Simulation summary

interstitial H at the (101) twin boundary in C54 TiSi2, 1.24 solute atoms per nm², with a the shortest axis and c the longest by DFT (r2SCAN) (remark: not checked against measurements; the solute's site lies off the boundary plane) → energy of segregation from the same kind of site in bulk TiSi2 to the most stable site (negative if bound) 0.10 eV